First-principles data

## amorphous Si3N4 film surface with NH2 and NH site densities of 4.3 and 4.3 nm⁻², respectively, MoO2Cl2 adsorbed on a full inhibitor layer of acetylacetone (enol) (bound by Hacac + NH2* → C5H7O2* + NH3; 3.4 per nm²), less one molecule per cell,, 1.16 nm² cell
r2SCAN+rVV10 results
remark: one patch of a glass that a learned potential made; the slab has a lower form
shortest distance from the molecule's O to the surface's H: 2.22 Å
shortest distance from the molecule's Mo to an inhibitor's O: 2.17 Å
height of the precursor's Mo above the undisturbed layer's top heavy atom: -0.5 Å
net Bader charge of the adsorbed molecule: -0.16 e

## loss of one H atom from adsorbed SiH3F to the Mo(111) surface, leaving SiH2F* and H*
harmonic transition-state theory on RPBE//rev-vdW-DF2 results
remark: it probably has a faster way to split
log10 of the forward rate constant in s⁻¹ (200 °C): 12.6
log10 of the forward rate constant in s⁻¹ (300 °C): 12.6
log10 of the forward rate constant in s⁻¹ (400 °C): 12.7
log10 of the backward rate constant in s⁻¹ (300 °C, per site at unit coverages): 0.6
log10 of the reaction probability per collision from the gas (300 °C): 0.0

## the reaction PtCl2(CO)2(g) + 2 SiH3N(CH3)2(g) → PtSi(s) + 2 CH3NCH2(g) + SiCl2(g) + 2 CO(g) + 4 H2(g)
RPBE//rev-vdW-DF2 results
remark: this method missed its lab check, putting depositions too far uphill
electronic reaction energy: 2.24 eV
reaction free energy with each gas at 1 bar (200 °C): -2.10 eV
reaction free energy with each gas at 1 bar (300 °C): -2.88 eV
reaction free energy with each gas at 1 bar (400 °C): -3.66 eV

## a-GaZnO (Ga:Zn = 1:5), O atom (bonded to 1 Ga and 2 Zn; 3.91 Å from the defect) at an O vacancy (charge +2; the missing O was bonded to 1 Ga and 2 Zn; nearest metals Zn at 2.0 Å, Ga at 2.0 Å, Zn at 2.5 Å, Zn at 3.2 Å and Ga at 3.2 Å)
LAK on r2SCAN geometries results
remark: such values missed their lab check; a learned potential made the glass
quadrupole coupling C_Q of ¹⁷O: 3.63 MHz

## adsorbate-free Cu2O(111), ordered monolayer of the alcohol C10H5F17O (R-OH → RO* + H*, R = 1H,1H,2H,2H-perfluorodecyl, H* on a surface anion), 2.15 molecules per nm², 2 per cell
rev-vdW-DF2 results
remark: not checked against measurements; a non-stoichiometric surface may be more stable; protons moved, so the layer isn't quite the equation's product; includes a rearrangement of the surface
reaction energy per molecule (from the uncoated surface and the gas, negative if favourable): -1.71 eV
reaction energy per area (from the uncoated surface and the gas, negative if favourable): -3.7 eV/nm²

## bare (0001) face of ruthenium, HfCl4 adsorbed on a full inhibitor layer of aniline (bound by aniline → C6H6N* + ½ H2; 1.9 per nm²), 1.57 nm² cell
r2SCAN+rVV10 results
shortest distance from the molecule's Hf to the surface's Ru: 2.63 Å
shortest distance from the molecule's Hf to an inhibitor's N: 2.17 Å
height of the precursor's Hf above the undisturbed layer's top heavy atom: 0.2 Å
net Bader charge of the adsorbed molecule: -0.35 e

## free sheet of graphene, etch step ClF3(g) → ClF2 (near the surface, with no covalent bond to it) + F (on 1 C), where the ClF2 is held as an anion (ClF3 breaking its Cl-F bond), 1.30 nm² cell
r2SCAN+rVV10 results
Bader charge of the reacting Cl atom at the transition state: 0.62 e
Bader charge of the reacting F atom at the transition state: -0.51 e

## ZrO2 in the polar orthorhombic Pca2_1 phase, (001) film at -3% biaxial strain
r2SCAN+rVV10 results
effective coordination number of Zr: 6.8
mean bond length of Zr: 2.122 Å
effective coordination number of O: 3.4
mean bond length of O: 2.120 Å

## La,Ce-codoped t-ZrO2 (P42/nmc) with 12.5% La and 6.25% Ce on the cation sublattice and 3.12% of O sites vacant for charge compensation, stress-free, one quasi-random Zr26La4Ce2O62 cell
r2SCAN+rVV10 results
remark: the tetragonal cell is distorted, and is tetragonal only on average
volume per cation site: 35.26 Å³

## Ni2 cluster adsorbed on clean MgO(100), lowest flat-lying form
r2SCAN+rVV10 results
shortest Ni-Ni distance within the cluster: 2.23 Å
shortest distance to a surface O atom: 1.90 Å
net Bader charge on the cluster: -0.26 e
net Hirshfeld spin moment on the cluster: 2.0 μB
adhesion energy against the free cluster frozen in this shape (positive if bound): 2.68 eV

## 2H-AlN, P dopant on an Al site (PAl), charge +1, spin 1/2, about Cs symmetry, nucleus: Al with 4 N at 1.87 to 1.93 Å, 3.18 Å from the atom with the most spin
r2SCAN on HSE06 geometries results
remark: this charge is never the stable one; the isotropic part lacks core polarization
isotropic ²⁷Al hyperfine coupling a: 75.6 MHz
axial ²⁷Al hyperfine coupling b (A∥ = a + 2b): 4.11 MHz

## gaseous PbO2, name: lead dioxide
ωB97M-V without VV10//ωB97X-D3(BJ) results
remark: not checked against measurements
mean static electronic polarizability: 6.49 Å³

## TiO2:Mg (rutile, 1 Mg_Ti + 1 V_O in 8 f.u.), lowest arrangement found, (101) film clamped to the lattice of SnO2, space group P1, the ideal rutile cell's axes, single domain at 0 K and fixed strain
PBEsol results
remark: the same calculation in r2SCAN+rVV10 missed its lab check; for one orientation of the dopants; the cell is polar, so this may be a frozen ferroelectric's response; r2SCAN+rVV10 missed a lab check of how strain shifts anatase's soft mode; undoped rutile TiO2 comes out much too soft
polarization induced by 1 MV/cm (normal to the film, in the softer sense): 9.58 μC/cm²
energy density stored at 1 MV/cm (normal to the film, in the softer sense): 4.83 J/cm³

## BaF2(111), 1.48 nm² cell
r2SCAN+rVV10 results
highest occupied level of the slab (relative to vacuum): -7.68 eV
lowest unoccupied level of the slab (relative to vacuum): -0.74 eV

## bare Cu(111), reaction [C6H5S]* + Ru(tmm)(CO)3 → [C6H5S]Ru(tmm)(CO)2* + CO (Ru(tmm)(CO)3 = tricarbonyl(trimethylenemethane)ruthenium) at a full inhibitor layer of benzenethiol (bound by PhSH → C6H5S* + ½ H2; 5.4 per nm²), 1.48 nm² cell, gas at 10 Pa
transition-state theory on r2SCAN+rVV10 results
remark: not checked against measurements; from a constrained structure, not a true saddle; with estimated vibrations
log10 of the prefactor of the reaction from the adsorbed state in s⁻¹ (250 °C): 13.0
log10 of the rate constant of the reaction from the adsorbed state in s⁻¹ (250 °C): -78.5

## 4H-SiC in P63mc, interstitial F next to interstitial O, 4H polytype, charge 0, spin 1/2, about Cs symmetry, nucleus: F with 2 Si at 1.80 to 2.06 Å, part of the defect, 2.09 Å from the atom with the most spin
HSE06 results
remark: this charge is never the stable one
net spin on the atom (in its Voronoi cell): 0.039 electrons
net s spin on the atom (in its PAW sphere): 0.002 electrons
net p spin on the atom (in its PAW sphere): 0.027 electrons